DFT results

the RPA on a reaction (on r²SCAN's orbitals, with some energies from r²SCAN) predicts that BiZrO4 [P-1] (remark: from its rivals) has a mean discharge potential against lithium with a lower cut-off of 1.5 V from the random-phase approximation (RPA) of 2.41 V.
the RPA on a reaction (on r²SCAN's orbitals, with some energies from r²SCAN) gives delafossite CuYO2 [R-3m] (remark: from its rivals) a mean discharge potential against lithium with a lower cut-off of 1.5 V from the random-phase approximation (RPA) of 2.17 V.